Crystal & Space group & Case & Method & Remark & Phonon mean free path (below which 50% of the heat is carried) [nm] \\
\hline
IGZO (ZnInGaO₄) & R3m & Mg interstitial (Mgᵢ), modeled as ordered, q = +2 defects at 1E20/cm³, 300 K, single-mode relaxation-time approximation, no phonon scattering by electrons or holes & PBEsol (partly with r2SCAN force constants) + T-matrix and Boltzmann transport & the same calculation in r2SCAN missed its lab check on dopants that give free carriers; the defect's scattering is probably a little low; the real, disordered material conducts heat much less well & 260 \\